Calculated properties

[r2SCANh] ordered Sn0.5Ge0.5Se in #198: static dielectric constant = 20.0
[r2SCAN+U, with HSE06's ε∞] NiHfO3 (nickel hafnium oxide) in #148: static dielectric constant = 14.2
[r2SCANh] 6H-GaP: static dielectric constant = 10.8; vs experiment: GaP (zincblende, F-43m): static permittivity 11.1 (300 K)
[r2SCAN] Sr3CaB8O16 in P2: static dielectric constant = 6.6